First-principles data

The (100) face of TaGa3 in #139 (3.8 Å thick) was studied in PBE, where its γ_surf equals 1.49 J/m².
Within PBE+D3(BJ), the (11-20) surface of GaAl4As5 in R3m (8.1 Å film) (remark: doubtful: it includes the strain energy of another functional's geometry) is found to have a γ_surf of 0.91 J/m².
Within MACE-MPA-0 (machine-learned potential), the (010) face of ZnSiS3 in #9 (22.2 Å thick) is found to have a γ_surf of 0.37 J/m².
Within PET-MAD-S 1.6 (machine-learned potential), the (11-20) face of Mg2HgZnTe4 in #160 (9.1 Å thick) is found to have a γ_surf of 0.30 J/m².
The (110) face of RuZnB4 in #25 (9.8 Å thick) was studied in PBE, where its γ_surf equals 0.92 J/m².
The (100) face of MoGeSi in #65 (9.3 Å thick) was studied in optB88-vdW (remark: doubtful: it includes the strain energy of another functional's geometry), where its γ_surf equals 1.96 J/m².
The (100) face of FeB-type hafnium monosilicide (17.0 Å thick) was studied in MACE-MPA-0 (machine-learned potential), where its γ_surf equals 2.28 J/m².
Within PET-OMAD-S (machine-learned potential), the (110) face of ordered Cs0.25Rb0.75 in #225 (12.0 Å thick) is found to have a γ_surf of 0.04 J/m².
The (10-11) face of hcp cadmium in #194 (7.1 Å thick) was studied in LDA (remark: doubtful: it includes the strain energy of another functional's geometry), where its γ_surf equals 0.59 J/m². As measured, Cd (phase not stated) has a mean surface energy of 0.67 J/m² (573 K).
The (110) face of β1-NiZn in #123 (9.4 Å thick) was studied in RPBE (remark: doubtful: it includes the strain energy of another functional's geometry), where its γ_surf equals 1.29 J/m².
The (100) face of CoNiB2 in #31 (5.9 Å thick) was studied in r²SCAN+rVV10 (remark: doubtful: it includes the strain energy of another functional's geometry), where its γ_surf equals 3.32 J/m².
The (0001) face of InCu3O2 in #166 (16.2 Å thick) was studied in r2SCAN, where its γ_surf equals 0.17 J/m².
Within PET-OMAD-S (machine-learned potential), the (11-20) face of TaMoN2 in #156 (7.7 Å thick) is found to have a γ_surf of 1.37 J/m².
The (001) face of gamma-lithium iron(III) oxide in #141 (8.4 Å thick) was studied in rigid-ion Morse (force field) (remark: not the ground state), where its γ_surf equals 2.21 J/m².
The (11-20) face of TlInP2 in #160 (4.3 Å thick) was studied in PBE, where its γ_surf equals 0.38 J/m².
Within MEAM (force field), the (311) face of γ-nickel (8.3 Å thick) is found to have a γ_surf of 2.01 J/m². As measured, Ni (Fm-3m) has a mean surface energy of 1.9 J/m².